Simulation summary

compound; symmetry; functional; result
Au3Cd5; No. 140; r2SCAN meta-GGA; DOS at E_F with SOC 0.16 per eV per atom
BaCu3As2; No. 12; r2SCAN meta-GGA; "real part of the relative permittivity at 633 nm 8.9; imaginary part of the dielectric function at 633 nm 9.0"
ZrRuZn2; No. 59; r2SCAN meta-GGA; "volume-normalised absorption cross-section of a small spherical particle in water over 400–700 nm 11 μm²/μm³; volume-normalised absorption cross-section of a small spherical particle in water over 700–1350 nm 5.2 μm²/μm³"
CuAg9; No. 47; r2SCAN meta-GGA; "perceptual lightness L* 97; a* coordinate in CIELAB color space -1; color parameter b* 11; chroma in the CIE L*a*b* colour space 11"
Tl2Cu2SnBr6; C2/m; r²SCAN+rVV10 shifted to the HSE06 gap; "n (E ∥ c, λ = 589 nm) 2.37; real part of the refractive index for E ∥ b at 589 nm 2.37; n(589 nm) for E ⊥ bc 2.51"
Cu3Au2Ga2; No. 12; r2SCAN meta-GGA; "volume-normalised absorption cross-section of a small spherical particle in water over 400–700 nm 18 μm²/μm³; volume-normalised absorption cross-section of a small spherical particle in water over 700–1350 nm 2.8 μm²/μm³"
La2Pd4SnSb3; P-4m2; r2SCAN meta-GGA; "average Bader volume of La 23.5 Å3; average Bader volume of Pd 21.3 Å3; average Bader volume of Sn 22.3 Å3; average Bader volume of Sb 24.6 Å3"
AgPd3O6; No. 65; r2SCAN meta-GGA; avg. Im ε_inter for λ from 800 to 2500 nm 6.2
Pd5Cu4Al; No. 123; r2SCAN meta-GGA; "4d-projected electron count per Pd site in the occupied bands 9.5; band center ε_4d − E_F of occupied Pd states -2.97 eV; 3d-projected electron count per Cu site in the occupied bands 9.8; band center ε_3d − E_F of occupied Cu states -2.08 eV; 3p-projected electron count per Al site in the occupied bands 2.2; band center ε_3p − E_F of occupied Al states -4.32 eV"
V2O5; P21/c; r²SCAN+rVV10; "3d-projected electron count per V site in the occupied bands 2.9; normalized first moment of the occupied V 3d projected density of states about the VBM -3.01 eV; 2p-projected electron count per O site in the occupied bands 4.7; normalized first moment of the occupied O 2p projected density of states about the VBM -2.06 eV"
TiPt5As; No. 123; r2SCAN meta-GGA; "nearest-neighbour Pt–As distance 2.57 angstrom; Pt–Pt nearest-neighbor distance 2.76 angstrom; nearest-neighbour Ti–Pt distance 2.76 angstrom"
Mg14NiBi; No. 187; r2SCAN meta-GGA; "R(450 nm) 82 %; R(550 nm) 81 %; R(633 nm) 79 %; R(650 nm) 79 %"